| Crystal | Space group | Case | Functional | Remark | Result | expt. |
|---|---|---|---|---|---|---|
| Li9BiSb2 | Immm | -0.75% biaxial strain in the (001) plane | PBEsol | - | directionally averaged hole effective mass (harmonic mean) 0.252 m0; energy difference ΔE with respect to the unstrained lattice 0.560 meV atom⁻¹; mean in-plane stress σ_∥ (positive = tensile) -0.696 GPa | - |
| intermetallic Ta3Co7RuAl | #156 | - | PBEsol | - | volume per atom 12.4 Å³/atom | - |
| Cd2Au2AsSb | #156 | - | TM | - | average DOS within approximately ±0.2 eV of the Fermi level 0.310 states/eV per atom | - |
| In5GaAl2Sb8 (indium gallium aluminum antimonide) | #8 | +3% (001) biaxial strain | PET-OMat-S (machine-learned potential) | - | energy difference ΔE with respect to the unstrained lattice 6.742 meV atom⁻¹; mean in-plane stress σ_∥ (positive = tensile) 1.698 GPa | - |
| CaRu2BPb2 | #123 | lattice fixed to that of CaRu2BGe2 | r2SCAN | - | ⟨d_NN⟩ 2.324 Å; avg. NN distance at the Pb site (5 neighbors) 2.550 Å | - |
| intermetallic Au9Li2Cu | #65 | - | PBEsol | - | volume per atom 15.7 Å³/atom | - |
| HgS (mercury sulfide) | #194 | - | MS0 | doubtful: it relaxed to a cell whose proportions differ from the given one's by over 8% | reflectance at 589 nm 21.83 %; n at 589 nm 2.405; k (589 nm) 0.844; n at 193 nm 1.776; k (193 nm) 1.391 | HgS (phase not stated): refractive index = 2.85 |
| In2Ga3P5 (indium gallium phosphide) | #44 | +1.6% (100) biaxial strain | HSE06 | - | unit-cell edge length a 3.945 Å; b 20.32 Å; length of lattice vector c 5.719 Å; crystal density 4.301 g/cc; ⟨d_NN⟩ 2.423 Å; smallest first-neighbour distance of gallium 2.390 Å | - |
| intermetallic Mo2Al3 | #139 | - | PBEsol | without LO-TO splitting | highest-frequency Γ mode without LO–TO splitting 348 1/cm | - |
| intermetallic Cd8Cu | #12 | - | PET-OMat-S (machine-learned potential) | without LO-TO splitting | highest-frequency Γ mode without LO–TO splitting 162 1/cm | - |
| VRuCoAl | P4mm | - | PET-OMat-S (machine-learned potential) | without LO-TO splitting | highest-frequency Γ mode without LO–TO splitting 384 1/cm | - |
| Cd3Zn5S6Te2 | #156 | -1.6% (0001) biaxial strain | r2SCAN | - | volume per atom 23.4 Å³/atom | - |
| MoFe2Pt3 | P4/mmm | -0.8% biaxial strain in the (001) plane | PBEsol | - | average DOS within approximately ±0.2 eV of the Fermi level 0.707 states/eV per atom; spin polarization near the Fermi level -11.39 %; maximum atom-resolved spin moment 2.848 μB; mean in-plane stress σ_∥ (positive = tensile) -3.203 GPa | - |
| hcp Ar | P63/mmc | at 2 GPa | MS1 | - | average electron effective mass 0.53 m0 | Ar (solid, Fm-3m) at ambient pressure: electron mass = 0.5 m_e (from Wannier series of Xe impurity, impurity exciton spectra) |
| rutile IrO2 | - | shear strain of +6.75% between the [110] and [001] directions | r2SCAN | - | ⟨d_NN⟩ 1.960 Å; smallest first-neighbour distance of oxygen 1.956 Å; longest O–neighbour distance in the first coordination sphere 2.016 Å | - |
| intermetallic MgTaCo4Ga2 | #123 | - | r2SCAN | - | average DOS within approximately ±0.2 eV of the Fermi level 0.487 states/eV per atom; spin polarization near the Fermi level 46.89 %; maximum atom-resolved spin moment 0.550 μB | - |